Task: estimate the rVV10 result for a sheet of TaW2SnS8 (Cm) (1 layer).
Answer: heat of formation -0.6 eV/atom

Q: What does DFT (PBEsol) give for InGaAl2B2Sb6 (C2, monoclinic)?
A: The heat of formation is 0.2 eV/atom.